Crystal, Space group, System, Method, Remark, Result
Rh65O35 in amorphous form, -, melt-quenched, PBEsol, a learned potential made the glass, typical O–O nearest-neighbor distance 2.63 Å; typical separation between each O atom and its closest Rh atom 1.96 Å; typical Rh–Rh nearest-neighbor distance 2.56 Å
HfN, Fm-3m, "randomly placed O atoms on N sites, 5.8 per 100 lattice sites, or 12% of the N sites", PBEsol, -, typical O–O nearest-neighbor distance 3.12 Å; typical separation of O from its nearest N neighbour 3.12 Å; typical separation of O from its nearest Hf neighbour 2.26 Å; typical N–N nearest-neighbor distance 3.16 Å; typical separation of N from its nearest Hf neighbour 2.21 Å; typical Hf–Hf nearest-neighbor distance 3.11 Å